Calculated properties

1. scheelite-type BaWO4 (I41/a), -1% biaxial strain in the (001) plane: BLYP calculated Eg 4.84 eV
2. In₈Au₂PdNi (I4/mmm, #139): HSE06 calculated Eg 0.00 eV
3. Ga₅InP₆ (R3, #146): MS-PBEl calculated Eg 1.55 eV
4. Re₃N (P6̄m2, #187): r2SCAN calculated Eg 0.00 eV